DFT-PBE run on La2YLuO6 [Pm], -3% uniaxial strain along [001] finished: E_strain = 2.822 meV/atom, σ (uniaxial, tension positive) = -2.383 GPa
DFT-PBEsol run on SnSe2O6 [Pa-3], +1.5% uniaxial strain along [001], other dimensions held finished: E_strain = 0.368 meV/atom, σ (uniaxial, tension positive) = 0.695 GPa